Compound  Space group  Theory  Result  observed
VOClF  Cc, #9  r2SCAN+U  density 3.29 g/cm³; energy above competing phases 116 meV/atom  -
Pb2MnTeO6  Fm-3m, #225  DFT (r2SCAN)  largest atomic moment 4.06 μB; magnetisation 0.00 T; lead of parallel spins over the best other order -68 meV per magnetic atom  -
MnOsF7  P3m1  r2SCAN+U  density 4.29 g/cm³  -
Ba2OTe  P3_121, #152  hybrid DFT (HSE06)  calculated band gap 3.18 eV  Ba2OTe (P4/nmm): optical gap = 3.0 eV (approximate value)